DFT results

Within r²SCAN+rVV10, a vacuum-separated Hf0.5Zr0.5O2 (101) slab containing 8 cation planes and constructed from the non-centrosymmetric orthorhombic structure (space group Pca2_1) (+3% in-plane biaxial strain, no adsorbates, polar axis along [001], Hf and Zr on alternating planes) (remark: this method missed its lab check; it may have no barrier to the lower form; only metastable) is found to have a relaxation of the metal-layer spacing d_7,8 compared with the bulk crystal (first layer on the positive side of the polarization) of -9.2 %.